Calculated properties

At the DFT-HSE06 level, orthorhombic Zn6SeSTe4 (I222) (-1.6% isotropic strain within the (010) plane) shows a calculated smallest direct gap of 1.287 eV, an energy relative to the unstrained cell of 4.299 meV/atom and a mean in-plane stress, positive in tension of -1.845 GPa.
According to DD-RSH-CAM, hexagonal CuLuO2 (P6_3/mmc) (-1% isotropic strain within the (10-10) plane) has a calculated smallest direct gap of 5.206 eV.
At the HISS level, monoclinic Zn2Cu4SiGeS8 (Pm) (lattice fixed to that of Cu4Cd2SiGeS8) shows a calculated smallest direct gap of 2.522 eV.
According to PBE0, orthorhombic Zn2CdSSe2 (Imm2) has a calculated smallest direct gap of 2.739 eV.
At the rSCAN level, trigonal PtSn2Zr2S10 (P-3m1) (under 1.5 GPa) shows a calculated smallest direct gap of 1.379 eV.
According to HISS, Pb3GeSe4 (P4/mmm) has a calculated smallest direct gap of 0.636 eV and a hole mass (harmonic mean over directions) of 0.110 m_e.
According to DFT-HSE06, monoclinic AlGaCaSe2S2 (P2_1) (-0.8% isotropic strain within the (010) plane) has a calculated smallest direct gap of 2.337 eV.
At the TPSSh level, hexagonal trisodium antimonide (P6_3/mmc) (under 8 GPa) shows a calculated smallest direct gap of 1.749 eV. Measurements on Na3Sb (hexagonal, P63/mmc) find a band gap of 1.1 eV (n-type photocathode).